Compound & System & Method & Remark & Adsorbed-product state energy with respect to the isolated reactants [eV] \\
\hline
clean W(110) & reaction Mo(PhEt)2 → C16H19Mo* + H* (by C-H scission; Mo(PhEt)2 = bis(ethylbenzene)molybdenum) at a full inhibitor layer of ethanol (bound by EtOH → C2H5O* + ½ H2; 6.7 per nm²), less one molecule per cell,, A = 1.48 nm² per cell & optB88-vdW//r²SCAN+rVV10 & not checked against measurements; the inhibitors move aside, over an unknown barrier; the reference layer relaxed to a lower form & -0.10 \\